Calculated properties

RhPS4 (P-1), holes
functional: HSE06+SOC
maximum power factor divided by relaxation time at room temperature: 18 ×10¹⁰ W/(m K² s)
maximum power factor divided by relaxation time at 600 K: 34 ×10¹⁰ W/(m K² s)
maximum power factor divided by relaxation time at 900 K: 42 ×10¹⁰ W/(m K² s)

calcium zinc fluoride (CaZn₂F₆) (P3̄1m), valence-band holes
functional: HSE06+SOC
maximum power factor divided by relaxation time at room temperature: 19 ×10¹⁰ W/(m K² s)
maximum power factor divided by relaxation time at 600 K: 23 ×10¹⁰ W/(m K² s)
maximum power factor divided by relaxation time at 900 K: 21 ×10¹⁰ W/(m K² s)

NiGeO₂ (P1)
functional: r2SCAN+U
ρ: 5.40 g/cm3

farringtonite-type cobalt orthophosphate
functional: r2SCAN+U
nearest-neighbour P–O distance: 1.53 Å
nearest-neighbour Co–O distance: 1.98 Å